First-principles data

Task: estimate the r2SCAN+rVV10 result for Mg2CdSeS2 (Cmc2_1).
Answer: electron mass (along c) 0.25 m_e, electron mass (along a) 0.25 m_e and electron mass (along b) 0.26 m_e

Task: estimate the DFT (r2SCAN) result for Hg2MoO3(SeO3) (Pbcm).
Answer: electron mass (along a) 0.49 m_e, electron mass (along c) 1.6 m_e and electron mass (along b) 3.4 m_e

Task: estimate the r2SCAN+U+rVV10 result for Ni(NO3)2·6H2O (P-1).
Answer: electron mass (at 12° from the normal to the bc plane) 6.8 m_e and electron mass (at 3° from b) 9.2 m_e

Q: What does DFT (r2SCAN) give for Ag2Se2O7 (C2/m)?
A: The electron mass (at 13° from the normal to the bc plane) is 0.37 m_e, the electron mass (at 13° from c) is 0.46 m_e and the electron mass (along b) is 0.47 m_e.

Q: What does r2SCAN+rVV10 give for AsCl11 (P-1)?
A: The electron mass (at 18° from [01−1]) is 1.4 m_e, the electron mass (at 11° from [011]) is 1.7 m_e and the electron mass (at 6° from a) is 3.8 m_e.

Q: What does r2SCAN+U+rVV10 give for Rb2CaMnI6 (R-3)?
A: The electron mass (in the ab plane) is 3.7 m_e and the electron mass (along c) is 4.5 m_e.

Task: estimate the DFT (r2SCAN) result for TaSbO4 (Pc).
Answer: electron mass (at 14° from [10−1]) 0.99 m_e, electron mass (at 11° from [101]) 1.1 m_e and electron mass (along b) 2.6 m_e

Task: estimate the DFT (r2SCAN) result for K2Zr2O5 (Pnna).
Answer: electron mass (along b) 1.2 m_e, electron mass (along c) 1.8 m_e and electron mass (along a) 2.2 m_e